Computed values

Cl substituting for Ir at the Σ3 (112)[1-10] symmetric tilt grain boundary in CsCl-type IrAl, one solute atom per 0.88 nm²
functional: r²SCAN
remark: not checked against measurements
solute segregation energy to the energetically preferred site from a substitutional site in bulk IrAl (negative if bound): -1.30 eV